Simulation summary

GaLiAsI (No. 160); DFT (r2SCAN) (remark: doubtful: it includes the strain energy of another functional's geometry); formation energy -0.79 eV/atom
TaNbN2 (P-6m2), (11-20) surface, 8.9 Å film; DFT-LDA; density of states within about 0.2 eV of the Fermi level 0.389 states/eV per atom
ordered Zr₀.₅Ti₀.₅Si(010) surface (No. 26), 15.4 Å thick layer; DFT (PBE); density of states within about 0.2 eV of the Fermi level 0.608 states/eV per atom
Zr4TaC5 (I4/mmm), (110) surface, 9.2 Å film; SevenNet-l3i5 (machine-learned potential); surface energy 1.66 J/m2
rutile GeO2 (P42/mnm), (100) surface, 6.6 Å film; TPSS; ionization energy 8.53 eV
Pt₂CoFe(110) surface (No. 47), 8.7 Å thick layer; DFT (PBEsol); net magnetic moment 1.39 μB/atom
NiSe (P4/nmm), sheet, 1 layer; PBE+D3(BJ) (remark: doubtful); cleavage energy 0.78 J/m2
RbK3Bi8 (P-4m2); PET-MAD-S 1.6 (machine-learned potential); bulk modulus 31 GPa
FeLaBi₂O₆ (No. 146); WC (remark: doubtful: it includes the strain energy of another functional's geometry); energy of mixing from BiFeO3 and BiLaO3 in the R3c structure 62.38 meV/atom
Cd₂MgS₃ (No. 31); DFT (PBEsol); calculated smallest direct gap 1.479 eV
ordered W₀.₂₅Mo₀.₇₅N (No. 164), neutral molybdenum monovacancy (site 1 of 2), vs. pure elements, 32 atoms/cell; DFT (PBE); formation energy 0.66 eV
W2CO (P3m1), (11-20) surface, 4.4 Å film; DFT (PBEsol) (remark: doubtful); density of states within about 0.2 eV of the Fermi level 0.326 states/eV per atom
B20 manganese monosilicide(001) surface (No. 198), 4.5 Å thick layer; DFT (PBEsol); density of states within about 0.2 eV of the Fermi level 0.647 states/eV per atom; spin polarisation near the Fermi level -21.20 %; largest spin moment on one atom 2.885 μB
L10 PtPd(101) surface, 13.5 Å thick layer; PET-OMAD-S (machine-learned potential); surface energy 1.62 J/m2
PdFeMnSi(110) surface (No. 216), 8.2 Å thick layer; RPBE; density of states within about 0.2 eV of the Fermi level 0.642 states/eV per atom; spin polarisation near the Fermi level 14.90 %; largest spin moment on one atom 3.926 μB
LaAu (Cmcm), (010) surface, 11.4 Å film; DFT (r2SCAN); density of states within about 0.2 eV of the Fermi level 0.949 states/eV per atom
ordered In₀.₅Ga₀.₅N (No. 122), neutral gallium monovacancy, 32 atoms per supercell; mBJ; net spin moment of the cell 3 μB; largest spin moment on one atom 0.542 μB
HgPSe3 (C2/c), sheet, 2 layers; r²SCAN+rVV10; electron affinity 4.46 eV
SnNbS₂Se₂ (No. 156); PBE+D3(BJ); lattice constant a 3.574 Å; lattice constant c 11.77 Å
SnCdS₃ (No. 148); DFT (PBEsol) (remark: doubtful: it includes the strain energy of another functional's geometry); formation energy -0.48 eV/atom
Sc₂B₂S₅O (No. 5); DFT (PBE); density 2.714 g/cm³; mean distance to the nearest neighbour 1.809 Å; lattice constant a 9.989 Å; lattice constant b 5.723 Å; lattice constant c 7.269 Å; β of the conventional cell 122.1 °
AlMnO₃ (No. 2), neutral oxygen monovacancy (site 3 of 3), 30 atoms per supercell; hybrid DFT (HSE06); calculated widest gap near the Fermi level 2.211 eV; calculated gap between filled and empty levels 2.211 eV; net spin moment of the cell 0.000 μB; largest spin moment on one atom 3.785 μB
gamma-germanium nitride (No. 227); vdW-DF-C09 (remark: doubtful: it includes the strain energy of another functional's geometry); formation energy -0.28 eV/atom; vs experiment: Ge3N4 (phase not stated): formation enthalpy -65.3 kJ/mol (298 K)
NbVO₄ (No. 44); optB88-vdW; net magnetic moment 0.33 μB/atom